vdW-DF2 predicts that HI adsorbed on Ir(111), with a quarter layer of O in fcc hollows (2×2) (coverage 0.98 per nm², intact) (remark: not checked against measurements; at best metastable, as a reacted form is lower in r2SCAN+rVV10) has an adsorption energy E$_{ads}$ (negative = exothermic) of -0.50 eV.
rev-vdW-DF2//r2SCAN+rVV10 gives RuCp2 adsorbed on dried amorphous SiO2, with strained, exposed Si and 1.4 free OH per nm² (molecularly adsorbed at 0.69 per nm²) (remark: the same calculation in r2SCAN+rVV10 missed its lab check; one small patch, and a learned potential made the glass; the surface is metastable, as it has a lower form) an adsorption energy E$_{ads}$ (negative = exothermic) of -0.70 eV.
r2SCAN+rVV10 gives MoO$_2$Cl$_2$ on an initially clean (110) surface of GaAs (molecularly adsorbed at 0.74 per nm²) (remark: this method missed its lab check) an adsorption energy E$_{ads}$ (negative = exothermic) of -1.44 eV.
r2SCAN+rVV10//rev-vdW-DF2 gives Si$_2$H$_6$ adsorbed on the (111) facet of NiSi$_2$ with Si as the terminating layer (remark: the same calculation in rev-vdW-DF2 missed its lab check) an E$_{ads}$ (negative if bound) of -0.35 eV and a formation energy w.r.t. SiH$_4$(g) + H$_2$(g) of -0.22 eV.
rev-vdW-DF2 predicts that Mo(PF3)6 adsorbed on Mo(110) precovered with 6.8 O per nm² (1.75 nm² cell) (remark: this method missed its lab check on clean surfaces) has an E$_{ads}$ (negative if bound) of -0.59 eV and a shift in adsorption energy vs. the clean surface (positive if weaker) of -0.15 eV.
ωB97M-V//r2SCAN+rVV10 gives SiHMe3 adsorbed on bare Si0.5Ge0.5(100), with buckled dimers (p(2×2)) (molecularly adsorbed at 0.82 per nm²) (remark: the same calculation in r2SCAN+rVV10 missed its lab check; one random arrangement of the alloy) an adsorption energy E$_{ads}$ (negative = exothermic) of -0.94 eV.
HSE06-D3//r2SCAN+rVV10 gives Ga(NMe2)3 adsorbed on hydroxylated wurtzite ZnO(0001), with 5.6 bridging OH per nm² (molecularly adsorbed at 0.92 per nm²) (remark: not checked against measurements; the slab has an unscreened polarization field; counts from the monomer, though the vapour can be largely dimers; a bond of the surface opens) an adsorption energy E$_{ads}$ (negative = exothermic) of -3.70 eV.
RPBE-D3//r2SCAN+rVV10 gives tetrahydrofuran adsorbed on hydroxylated α-Al2O3(0001), with 15.3 bridging OH per nm² (coverage 0.73 per nm², intact) (remark: not checked against measurements) an adsorption energy E$_{ads}$ (negative = exothermic) of -0.68 eV.
r2SCAN+rVV10 predicts that RuO$_4$ on bare alpha-MoO$_3$(010) (molecularly adsorbed at 0.77 per nm²) (remark: not checked against measurements) has an adsorption energy E$_{ads}$ (negative = exothermic) of -0.40 eV.
HSE06-D3//r2SCAN+rVV10 gives pyridine adsorbed on GaN(0001), with OH on three in four of the top Ga atoms and H2O on the rest (coverage 0.95 per nm², intact) (remark: not checked against measurements; the slab has an unscreened polarization field; the surface is metastable, as it has a lower form) an adsorption energy E$_{ads}$ (negative = exothermic) of -0.75 eV.
RPBE//rev-vdW-DF2 predicts that an atom of chlorine bound to the Si-terminated (112) face of tetragonal WSi$_2$ already covered with 14.5 extra silicon atoms per square nanometer (supercell area of 1.24 nm²) (remark: the same calculation in rev-vdW-DF2 missed its lab check on clean surfaces; the surface itself rearranges; the search may have missed a lower arrangement of the layer) has an E$_{ads}$ (negative if bound) of -3.50 eV and a shift in adsorption energy vs. the clean surface (positive if weaker) of -0.01 eV.
RPBE-D3//r2SCAN+rVV10 predicts that acetylacetone (enol) adsorbed on bare monoclinic ZrO2(-111) (molecularly adsorbed at 0.75 per nm²) (remark: at best metastable, as a reacted form is lower in r2SCAN+rVV10) has an adsorption energy E$_{ads}$ (negative = exothermic) of -1.04 eV.